Calculated properties

Within HISS, a sheet of HfSn2S6 (P-31m) (2 layers) is found to have an ionization potential of 7.9 eV. the (11$\bar{2}$0) Cd$_{2}$HgSSe$_{2}$ surface (P3m1) (6.4 Å thick layer) was studied in r²SCAN+SOC, where its ionization potential equals 5.8 eV. Within HSE06 hybrid DFT, the (010) LiSrAs surface (Pnma) (4.5 Å thick layer) is found to have an ionization potential of 3.2 eV. Within HSE06 hybrid DFT, the (110) monoclinic wolframite ScNbO$_{4}$ surface (11.0 Å thick layer) is found to have an ionization potential of 7.5 eV. A (11-20) film of Ba4CaTe5 (about 10 Å thick ({110} on the underlying cubic axes), with Sr for the outermost Ba) was studied in HSE06 hybrid DFT, where its ionization potential equals 4.8 eV. Within HSE06 hybrid DFT, the (11$\bar{2}$0) CsMnInCl$_{6}$ surface (P312) (13.1 Å thick layer) is found to have an ionization potential of 7.6 eV. Within DFT (PBEsol), the (010) SrTeF$_{6}$ surface (C2/m) (9.5 Å thick layer) is found to have an ionization potential of 6.4 eV. The (010) surface of Cs2AgCl7 (I4/mmm) (15.1 Å film) was studied in r2SCAN meta-GGA, where its ionization potential equals 7.2 eV. Within PBEsol+D3(BJ), the (110) ordered Mg$_{0.5}$Zn$_{0.5}$Te surface (I$\bar{4}$2d) (11.1 Å thick layer) is found to have an ionization potential of 5.5 eV. Within rev-vdW-DF2, the (010) monoclinic double perovskite Sr$_{2}$ScNbO$_{6}$ surface (5.7 Å thick layer) is found to have an ionization potential of 5.1 eV. Within DFT-LDA, the (0001) surface of NiSe (P63/m) (3.7 Å film) is found to have an ionization potential of 5.2 eV. the (100) BiInSe$_{3}$ surface (Pnma) (9.8 Å thick layer) was studied in r2SCAN meta-GGA, where its ionization potential equals 6.3 eV. Within r2SCAN meta-GGA, the (010) surface of Sr2HfPbO6 (P21/c) (5.9 Å film) is found to have an ionization potential of 5.3 eV. Within HSE06 hybrid DFT, a 2D sheet of YSiTe$_{3}$ is found to have an ionization potential of 6.2 eV. A 2D sheet of BSe was studied in vdW-DF3-opt2, where its ionization potential equals 5.9 eV. A sheet of InGeS3 was studied in r2SCAN meta-GGA, where its ionization potential equals 6.6 eV. Within DFT-LDA, the (110) LaBiO$_{2}$Se surface (P2$_{1}$/m) (10.3 Å thick layer) is found to have an ionization potential of 5.3 eV. Within SG4, the (010) Cs$_{2}$BaI$_{4}$ surface (C2/m) (5.1 Å thick layer) is found to have an ionization potential of 5.9 eV. Within DFT-LDA, the (110) KHS surface (Pmc2$_{1}$) (4.1 Å thick layer) is found to have an ionization potential of 4.5 eV. the (001) Na$_{2}$AgCl$_{3}$ surface (I4/mmm) (8.3 Å thick layer) was studied in HSE06 hybrid DFT, where its ionization potential equals 5.9 eV. Within r2SCAN meta-GGA, the (110) ordered Cd$_{0.5}$Zn$_{0.5}$S surface (Pna2$_{1}$) (10.3 Å thick layer) is found to have an ionization potential of 6.1 eV. A sheet of HfPtSe3Te (Cm) (1 layer) was studied in HSE06+D3(BJ) (remark: doubtful), where its ionization potential equals 4.8 eV. Within DFT (PBEsol), the (110) Ga$_{2}$GeTe surface (I$\bar{4}$2d) (12.6 Å thick layer) is found to have an ionization potential of 4.6 eV. the (110) ordered GeSe$_{0.25}$Te$_{0.75}$ surface (P2/c) (10.4 Å thick layer) was studied in r2SCAN meta-GGA (remark: doubtful: the cells may differ in a second way, such as a distortion that only some of them made, so their differences needn't come from the stated change), where its ionization potential equals 4.6 eV. Within HISS, the (101) surface of MnFe2F8 (I-42m) (8.7 Å film) (remark: not the ground state; doubtful: this k-mesh is coarse for a metal) is found to have an ionization potential of 10.1 eV. the (100) ordered Mg$_{0.5}$Hg$_{0.5}$S surface (Pna2$_{1}$) (10.6 Å thick layer) was studied in vdW-DF2, where its ionization potential equals 6.2 eV. Within HSE06 hybrid DFT, the (100) surface of YFeF6 (C2/m) (5.2 Å film) is found to have an ionization potential of 10.5 eV. Within HSE06 hybrid DFT, the (010) Cs$_{2}$PbSbH surface (P2$_{1}$/m) (7.0 Å thick layer) is found to have an ionization potential of 3.3 eV. Within DFT (PBEsol), the (10$\bar{1}$0) In$_{2}$S surface (P31m) (5.7 Å thick layer) is found to have an ionization potential of 4.1 eV. Within HSE06 hybrid DFT, the (010) Na$_{2}$PtS$_{2}$ surface (Immm) (9.9 Å thick layer) is found to have an ionization potential of 5.4 eV. the (010) AgGaTe$_{2}$ surface (P2$_{1}$/c) (8.2 Å thick layer) was studied in HSE06 hybrid DFT, where its ionization potential equals 5.7 eV. Within HSE12, the (110) Zn$_{2}$OSe surface (I$\bar{4}$2d) (7.2 Å thick layer) is found to have an ionization potential of 6.5 eV.